β-Si₃N₄(0001) covered with NH₂ (6.0 nm⁻²) and NH (6.0 nm⁻²), band of the antisymmetric N-H stretch of NH2 bonded to Hf (the lower in wavenumber of 2 such; one mode per cell) at the reacting site after the step N-H* + N-Hf(NH2)3* → (N)2Hf(NH2)2* + NH3 (earlier: HfCl4 binds at N-H and loses Cl as HCl, then NH3 replaces the grafted group's Cl with NH2, releasing HCl (three times)), computational cell 1.5 nm² in area
functional: PBEsol
remark: such values missed their lab check in r2SCAN+rVV10; the product may have lower forms
band position (harmonic approximation): 3467 cm-1

α-cristobalite SiO2(101) with 4.9 single silanols per nm², band of the O-H stretch of OH bonded to Hf (the 3rd highest in wavenumber of 3 such; one mode per cell) at the reacting site before the step Hf-O-H* + Hf(NMe2)4 → Hf-O-Hf(NMe2)3* + HNMe2 (earlier: HfCl4 binds at O-H and loses Cl as HCl, then H2O replaces the grafted group's Cl with OH, releasing HCl (three times)), 1.6 nm² cell
functional: PBEsol
remark: such values missed their lab check in r2SCAN+rVV10
band position (harmonic approximation): 3709 cm-1